Cu3AlO6 [Pmma] / r²SCAN / formation energy from the elements -1.22 eV/atom